DFT results

[SG4] tetragonal In2SeS in P4/nmm, 4 + 4 superlattice (remark: doubtful: the k-mesh, or the interpolation on it, may be too coarse): density of states N(E) averaged over approximately E_F ± 0.4 eV = 0.419 states/eV per atom
[PBEsol+SOC] cubic Cu3Hf in Pm-3m: density of states N(E) averaged over approximately E_F ± 0.4 eV = 0.972 states/eV per atom
[r2SCAN] cubic GaRhV6 in Pm-3: E_f = -0.31 eV atom⁻¹
[HSE06] rhombohedral HgCdPb2S3Se in R3m, 1 + 1 superlattice: E_f = -0.42 eV atom⁻¹